non-crystalline In–Ga–Zn oxide with [In]:[Ga]:[Zn] = 2:1:2, O atom (bonded to 3 In and 1 Ga at 2.05 to 2.16 Å), defect-free, melt-quenched sample 4 | r²SCAN with semicore states (remark: such values missed their lab check; a learned potential made the glass) | quadrupole coupling C_Q of ¹⁷O: -2.62 MHz
amorphous SiO2 with 4.1 OH/nm², band of the O-H stretch of OH bonded to Si (one mode per cell) at the reacting site after the step O-H* + SiH3(NiPr2) → O-SiH3* + HNiPr2, 1.5 nm² per periodic cell | r²SCAN+rVV10 (remark: not checked against measurements; one small patch, and a learned potential made the glass; the product may have lower forms) | infrared intensity (per cell, field normal to the surface): 5.0 km/mol
CH2CF2 adsorbed on the Ir(111) surface | rev-vdW-DF2 | shortest bond from adsorbate C to surface Ir: 2.10 Å | C-H bond length within the adsorbate: 1.10 Å | C-C bond length within the adsorbate: 1.51 Å | C-F bond length within the adsorbate: 1.38 Å
non-crystalline In–Ga–Zn oxide with [In]:[Ga]:[Zn] = 1:1:2, Ga atom (bonded to 4 O; 3.69 Å from the defect) at an O vacancy (charge 0; the missing O was bonded to 2 Ga and 1 Zn; nearest metals Ga at 1.5 Å, Ga at 1.8 Å, Ga at 3.2 Å, Zn at 3.3 Å and Zn at 3.4 Å) | r2SCAN (remark: such values missed their lab check; a learned potential made the glass; includes a lasting rearrangement of the glass) | quadrupole coupling C_Q of ⁷¹Ga: 12.1 MHz | field-gradient asymmetry η: 0.57
substrate-free ultrathin film of anatase-type TiO2 (parent space group I41/amd, (001) orientation, 3 cation layers), unpassivated | PBEsol on r²SCAN+rVV10 geometries (remark: not checked against measurements; these methods wrongly put other TiO2 phases below rutile) | energy relative to the bulk rutile (P42/mnm) phase: 586.6 meV per cation | energy of the crystal that it was cut from relative to the bulk rutile (P42/mnm) phase: -63.4 meV per cation
clean Cu(111), reaction SiH3(NiPr2) → SiH2(NiPr2)* + H* (SiH3(NiPr2) = (diisopropylamino)silane) at a full inhibitor layer of butanethiol (bound by BuSH → C4H9S* + ½ H2; 6.1 per nm²), less one molecule per cell,, in-plane cell area 1.48 nm² | r²SCAN+rVV10 (remark: not checked against measurements) | transition-state energy (relative to the separated reactants): 1.21 eV | activation barrier (from the adsorbed state): 1.74 eV | reaction energy (from the separated reactants to the adsorbed products): 0.75 eV
the reaction dmap* → CH3N(CH3)CH2C(CH3)O* + H* on Ni/Si-terminated NiSi(111), dmap: 1-dimethylamino-2-propoxide | harmonic transition-state theory on r²SCAN+rVV10//rev-vdW-DF2 (remark: the same calculation in rev-vdW-DF2 missed its lab check on barriers) | log10 of the forward rate constant in s⁻¹ (200 °C): -0.2 | log10 of the forward rate constant in s⁻¹ (300 °C): 2.1 | log10 of the forward rate constant in s⁻¹ (400 °C): 3.7 | log10 of the backward rate constant in s⁻¹ (300 °C, per site at unit coverages): -2.7
the gas-phase ion-pair formation e⁻ + In(SH)2 → In(SH)⁺ + SH⁻ + e⁻ | CCSD(T)//ωB97X-D3(BJ) (remark: not checked against measurements) | thermochemical threshold energy at 0 K: 7.65 eV